Calculated properties

According to r2SCAN meta-GGA, the (011) face of La₃Pt₄Al₄ (Immm, No. 71) (remark: on (011), S next to La, H to Pt) has an energy of H2S's fragments side by side in r2SCAN of -2.21 eV.

At the r2SCAN meta-GGA level, the (112̄0) face of Pd₄ZnAl₃ (R3̄m, No. 166) (remark: on (11−20), S next to Al and Pd, H to Pd and Zn) shows an energy of H2S's fragments side by side in r2SCAN of -0.83 eV.

At the r2SCAN meta-GGA level, the (201̄) face of Y₂PtGa₃ (Cm, No. 8) (remark: on the first side of (20−1), S next to Y, H to Pt) shows an energy of H2S's fragments side by side in r2SCAN of -2.45 eV.

At the r2SCAN meta-GGA level, the (0001) face of Pt₂GaSi₂ (P6₃/mmc, No. 194) (remark: on (0001), S next to Si, H to Pt) shows an energy of H2S's fragments side by side in r2SCAN of -0.89 eV.

According to r2SCAN meta-GGA, the (103) surface of YNi5B2 (Immm) (remark: on (103), S next to Ni, H to B and Ni) has an energy of H2S's fragments side by side in r2SCAN of -1.62 eV.

According to r2SCAN meta-GGA, the (101) face of LuPd₂Ge (Pnma, No. 62) (remark: on (101), next to Lu and Pd) has an energy of H2S's fragments side by side in r2SCAN of -2.17 eV.

According to r2SCAN meta-GGA, the (121) face of Sc₃Ni₄Si₄ (Immm, No. 71) (remark: on (121), next to Ni and Sc) has an energy of H2S's fragments side by side in r2SCAN of -2.29 eV.

According to r2SCAN meta-GGA, the (111) face of NiB (Cmcm, No. 63) (remark: on (111), next to B and Ni) has an energy of H2S's fragments side by side in r2SCAN of -1.51 eV.

At the r2SCAN meta-GGA level, the (201̄) face of Sr₂PdIn₃ (Cm, No. 8) (remark: on the first side of (20−1), S next to Sr, H to Pd) shows an energy of H2S's fragments side by side in r2SCAN of -1.89 eV.